Computed values

[r2SCAN] KAcRhO3 [C2/m]: shortest Rh–O distance = 1.96 angstrom, shortest Ac–O distance = 2.48 angstrom, shortest K–O distance = 2.81 angstrom
[r2SCAN+rVV10] Ba4Pd [I4/mmm, tetragonal]: shortest Ba–Pd distance = 3.11 angstrom
[r2SCAN] Sr5Pd2Ge [I4/mcm, tetragonal]: Pd–Pd nearest-neighbor distance = 2.74 angstrom, shortest Sr–Pd distance = 3.23 angstrom, shortest Sr–Ge distance = 3.45 angstrom
[r2SCAN] InOF [Pbcm, orthorhombic]: shortest In–F distance = 2.10 angstrom, shortest In–O distance = 2.16 angstrom